Calculated properties

## tetragonal GeSiO4 in I4_1md
r²SCAN results
cell length a: 6.081 Å
unit cell dimension c: 5.544 Å

## rhombohedral LaAlO3 in R-3c, C substituting for Al, 1 in 8
r²SCAN results
total spin moment per cell: 1 μB
maximum local spin moment: 0.250 μB

## monoclinic In5NP2As2(010) slab in Cm, 6.1 Å film
SevenNet-l3i5 (machine-learned potential) results
surface energy γ: 0.53 J m-2

## LaRu2Ga2 in I4/mmm, Pt substituting for Ru, 1 in 10
r²SCAN+D3(BJ)-ATM results
average DOS within approximately ±0.4 eV of the Fermi level: 0.622 states/eV per atom